Calculated properties

TiTaC2 [R-3m, #166], neutral C monovacancy | r²SCAN | change in net magnetic moment per vacancy 0.00 μ_B
HfNbNi6(010) surface [Pmm2, #25] | r²SCAN (remark: on the HfNi3 side of (010), O next to Hf, H to Ni) | r2SCAN dissociative adsorption energy of H2O (adjacent fragments) -2.15 eV
Pt2Cd(001) surface [I41/amd, #141] | RPBE | surface energy γ 0.95 J/m^2
antiperovskite Co3CuN | r²SCAN | magnetization M 0.99 μ_B/atom
Sb2S [Pmmn, #59] | optB86b-vdW | magnetization M 0.00 μ_B/atom
ZrSn15O32 [Fmmm, #69] | r2SCANh | calculated E_gap with SO coupling 3.02 eV | density ρ 6.87 g/cc | energy relative to competing phases 9 meV atom⁻¹
Nd5AlSe4 [I4/m] | r2SCAN+rVV10 | cell volume per atom 27.1 Å3/atom
Mg2In2Te5 [P-3m1, #164] | r2SCAN+rVV10 | bulk modulus B 30 GPa
Rh2Si(112) surface [Pnma, #62] | r²SCAN | surface energy γ 2.07 J/m^2
hafnon (hafnium(IV) silicate) | G0W0@r2SCAN, before the exciton | calculated G0W0 band gap without excitonic effects 8.26 eV
Sr10Fe10O29 [Pmmm, #47] | r²SCAN | highest magnetic moment on any atom 3.36 μ_B | μ_0M_s 0.00 T | magnitude of the spin polarization at the Fermi level 0.00 % | energy change from FM to the most stable non-FM ordering -26 meV per magnetic atom [lab value: SrFeO2.9 (alloy, perovskite): ordered moment = 2.3 μB (for Fe, 4 K, average over Fe3+ and Fe4+, oxygen-deficient)]
BaSrLaBiO6 [P-1, #2] | PBEsol, on the structure from HSE06, of the electrons alone, at long wavelengths | PBEsol refractive index 2.173 | optical birefringence from the PBEsol functional 0.024
Mg2ZnO3 [Immm, #71], neutral O monovacancy, O-rich chemical potentials | r²SCAN | E_form 6.05 eV
Sc2TiPt3 [P4/mmm, #123] | r²SCAN | E_f -1.15 eV/atom
Ca2Bi2Te5 [P-3m1, #164] | r2SCAN+rVV10 | magnetization M 0.00 μ_B/atom
hexagonal Laves phase HoOs2(10-11) surface | r²SCAN | work function Φ 3.36 eV